Simulation summary

* single Co atom adsorbed on clean ZrN(100): r2SCAN+rVV10 (remark: the program warned about an electronic state) shortest distance to an Zr atom at the transition state of the lowest-barrier hop 2.74 Å, adatom height at the transition state of the easiest hop, relative to the clean surface's outermost atom 2.17 Å, Bader charge at the saddle point for the most favorable hop -0.44 e, adatom spin moment magnitude (Hirshfeld) at the lowest-barrier hopping saddle point 2.22 Bohr magnetons